Calculated properties

We ran GGA-PBEsol on Nb_Mo in MoTaAs₂ (space group P3̄m1, no. 164) (on 1 of 9 sublattice sites) and found that its DOS within ~0.4 eV of EF is 0.419 states/eV per atom.